{"formula": "tetragonal NiPt7", "sg": "#123", "case": "dopants far apart", "xc": "r²SCAN", "shortest distance between the two Ni atoms [Å]": 3.884}
{"formula": "tetragonal AuGa2", "sg": "#140", "xc": "PBE", "energy of formation [eV/atom]": -0.15}
{"formula": "tetragonal Bi2OSe2", "sg": "#129", "case": "(100)-oriented surface, 8.1 Å thick layer", "xc": "r²SCAN", "remark": "doubtful: it includes the strain energy of another functional's geometry", "surface energy [J/m2]": 0.33}
{"formula": "hexagonal GeC", "sg": "#187", "xc": "HSE06@PBE", "calculated smallest direct gap [eV]": 2.247}
{"formula": "tetragonal KBiS2", "sg": "#123", "case": "(110)-oriented surface, 11.8 Å thick layer", "xc": "PBE", "remark": "doubtful: it includes the strain energy of another functional's geometry", "surface energy [J/m2]": -0.10}
{"formula": "monoclinic Mg5ZnO6", "sg": "#12", "case": "(100)-oriented surface, 9.0 Å thick layer", "xc": "rigid-ion Morse (force field)", "surface energy [J/m2]": 2.00}
{"formula": "YSi2", "sg": "P6/mmm", "case": "(11-20) surface, 4.1 Å film", "xc": "PBEsol", "work function [eV]": 4.36, "measured": "YSi2 (phase not stated): work function = 3.2 eV (thermionic emission)"}
{"formula": "orthorhombic TiNbSi4", "sg": "#22", "xc": "PBE", "density of states within about 0.4 eV of the Fermi level [states/eV per atom]": 0.271}
{"formula": "orthorhombic Co3NiSi8", "sg": "#69", "xc": "RPBE", "density of states within about 0.4 eV of the Fermi level [states/eV per atom]": 0.270}
{"formula": "rhombohedral Ga2Al2SbAs3", "sg": "#160", "case": "(11-20)-oriented surface, 10.4 Å thick layer", "xc": "r²SCAN", "calculated band gap [eV]": 0.91}
{"formula": "CuPt-type In0.5Ga0.5P", "case": "(11-20)-oriented surface, 4.0 Å thick layer", "xc": "PBEsol", "ionization energy [eV]": 5.51}
{"formula": "monoclinic BiSbSeSTe", "sg": "#10", "xc": "PBE+D3(BJ)", "energy of formation [eV/atom]": -0.26}
{"formula": "W4Se7Te", "sg": "P3m1", "case": "I substituting for Se (site 7 of 7), 1 in 21", "xc": "optB88-vdW", "calculated widest gap near the Fermi level [eV]": 0.575, "calculated gap between filled and empty levels [eV]": 0.000}
{"formula": "Nb2C", "case": "slab cut parallel to the (10-10) plane, ≈8 Å thick, Nb → W substitution at the outermost Nb sites", "xc": "PBE", "mean distance to the nearest neighbour [Å]": 2.132, "height between the outermost atoms [Å]": 6.443, "distance from a replaced site to the nearest atom of the rest of the film [Å]": 2.046}
{"formula": "rhombohedral ordered GeS0.5Se0.5", "sg": "#160", "case": "neutral Ge on the Se site (Ge_Se), supercell size: 28 atoms", "xc": "LDA", "mean outward shift of the defect site's first shell of neighbours [Å]": -0.126, "largest shift of a host atom [Å]": 0.164}
{"formula": "baddeleyite-type HfO2", "case": "(001)-oriented surface, 13.2 Å thick layer", "xc": "PBE", "ionization energy [eV]": 7.04}